{"formula": "amorphous In-Ga-O with In:Ga = 2:1", "case": "O atom (bonded to 2 In and 1 Ga at 1.81 to 2.27 Å), no defects, quench #2", "xc": "r2SCAN", "remark": "such values missed their lab check; a learned potential made the glass", "C_Q (e²qQ/h) of ¹⁷O [MHz]": 2.43, "quadrupole asymmetry parameter η": 0.79}
{"formula": "CHOH on Mo(110) with 8.9 preadsorbed Cl atoms per nm²", "case": "supercell area of 1.12 nm²", "xc": "rev-vdW-DF2", "net atoms-in-molecules (AIM) charge of the adsorbate [e]": -0.64, "ΔΦ_ads [eV]": -0.04, "top harmonic vibrational frequency of the adsorbed species [1/cm]": 3525}